Computed values

Yb₂Pd₂In [P4/mbm], neutral Yb monovacancy, 40-atom cell, from the pure elements | PET-OMat-S (machine-learned potential) (remark: doubtful: it relaxed to a cell whose proportions differ from the given one's by over 8%) | formation enthalpy 3.16 eV
MgCd₂Se₃ [Cm], neutral Mg interstitial, 24-atom cell, from the pure elements | PBEsol+D3(BJ) (remark: doubtful: it includes the strain energy of another functional's geometry) | formation enthalpy 1.22 eV
cubic La2O3 [Ia-3], neutral La vacancy (site 1 of 2), 40-atom cell, La-rich | r²SCAN | formation enthalpy 14.11 eV
InSiS₃, neutral In monovacancy in a sheet, 30-atom cell, from the pure elements | HSE06 (remark: doubtful: it includes the strain energy of another functional's geometry) | formation enthalpy 2.16 eV
Mg6CdZnO8 [C2/m], neutral F interstitial, 32-atom cell, from the pure elements | r2SCAN+D4 | formation enthalpy 0.52 eV
Au13Cu3 [Amm2], neutral Cu-on-Au antisite (site 1 of 7), 32-atom cell, Au-rich | HSE06 (remark: doubtful: it includes the strain energy of another functional's geometry) | formation enthalpy -0.07 eV
Ti₂CoCuAl₄ [R-3m], neutral Cu antisite on the Ti site, 32-atom cell, from the pure elements | MACE-MPA-0 (machine-learned potential) | formation enthalpy -1.75 eV
Rh₃Ni₃Cu₂Al₈ [P4/mmm], neutral Rh antisite on the Al site (14-fold site), 32-atom cell, from the pure elements | AM05 (remark: doubtful: it includes the strain energy of another functional's geometry) | formation enthalpy 1.36 eV
InGa₃AlN₅ [R3m], neutral N monovacancy (site 3 of 5), 40-atom cell, from the pure elements | MACE-MPA-0 (machine-learned potential) | formation enthalpy 3.27 eV
Sr₂Ti₂O₅ [P4/mmm], neutral interstitial C atom, 36-atom cell, from the pure elements | r2SCAN+SOC (remark: doubtful: it includes the strain energy of another functional's geometry) | formation enthalpy 0.80 eV
Sr3Ga8 [P-1], neutral Ga vacancy (site 2 of 4), 44-atom cell, Ga-rich | rev-vdW-DF2 (remark: doubtful: it includes the strain energy of another functional's geometry) | formation enthalpy 1.72 eV
Sc2ZnAl3 [Pmm2], neutral Zn vacancy, 36-atom cell, from the pure elements | r2SCAN+rVV10 (remark: doubtful: it includes the strain energy of another functional's geometry) | formation enthalpy 1.79 eV
Nb₂CN [Cmc2₁], neutral N monovacancy, 32-atom cell, from the pure elements | PBEsol | formation enthalpy 3.64 eV
Mg5Sc3 [Cmmm], neutral Sc vacancy (8-fold site), 32-atom cell, Mg-rich | LDA (remark: doubtful: it includes the strain energy of another functional's geometry) | formation enthalpy 1.02 eV
Hf₃C₂Sb [P6₃/mmc], neutral Sb antisite on the Hf site (3-fold site), 48-atom cell, from the pure elements | PBEsol | formation enthalpy 4.77 eV
Ba₄SrSn₃O₁₂ [Im-3m], neutral interstitial H atom, 40-atom cell, from the pure elements | SevenNet-0 (machine-learned potential) | formation enthalpy -1.73 eV